{"formula": "SnV₄O₁₂", "sg": "C2, no. 5", "xc": "r2SCAN", "electron Frohlich coupling": 5.92, "hole Frohlich coupling": 5.19, "mean longitudinal polar phonon [meV]": 72}